Calculations on NaBiZr2O6 (space group P4mm) with MACE-MPA-0 (machine-learned potential) (remark: without LO-TO splitting) yield a highest phonon wavenumber at q = 0 (without LO–TO splitting) of 722 cm^-1.
Calculations on tetragonal AgGaS$_{2}$ with DFT-PBEsol yield a unit cell dimension a of 5.652 Å, a lattice constant c of 10.50 Å, a density ρ of 4.788 g/cc, a mean nearest-neighbour (NN) spacing of 2.342 Å, a shortest bond length from Ag to its first coordination sphere of 2.501 Å and a longest Ag bond length in the first coordination shell of 2.501 Å. In experiments on it, a = 5.74 Å (chalcopyrite, X-ray diffraction) and the density is 4.58 g/cm³.